DFT results

Crystal  Space group  Case  Method  Remark  Result
double perovskite Gd2NiRuO6  -  -  PBE+U  -  formation energy -2.62 eV per atom
Al3 In1 O6  Cm, #8  on the lattice of InGa3O6  LDA  doubtful  hole mass (harmonic mean over directions) 1.293 m_e